| formula | symmetry | system | observed | theory | remark | calculated E_g [eV] |
|---|---|---|---|---|---|---|
| Y3Sc2Al3O12 | Ia-3d | on the r2SCAN structure | band gap = 6.0 eV (garnet, 298 K) | DD-RSH-CAM with spin-orbit coupling | - | 7.73 |
| mohite (Cu2SnS3) | - | - | - | BEEF-vdW | - | 0.00 |
| stannite Cu2ZnGeSe4 | - | - | Cu2ZnGeSe4 (phase not stated): band gap = 1.6 eV (direct) | PBE0 | - | 1.51 |
| CuSCN | Pbca | on the r2SCAN structure | CuSCN (phase not stated): band gap = 3.4 eV | TASK | - | 2.94 |
| famatinite-type Cu3SbSe4 | - | HSE06-optimized structure | band gap = 0.3 eV (stannite type, 298 K) | r2SCAN with spin-orbit coupling | - | 0.00 |
| wurtzite GaN | P63mc | on the r2SCAN structure | band gap = 3.4 eV (hexagonal) | an optimally tuned hybrid with spin-orbit coupling | - | 3.48 |
| Mg3(BO3)2 | Pnnm | - | - | r2SCANh | - | 7.18 |
| FeOCl | Pmmn, orthorhombic | r2SCAN+U+rVV10 relaxed structure | band gap = 1.9 eV | B3LYP | it relaxed far from the starting structure | 2.89 |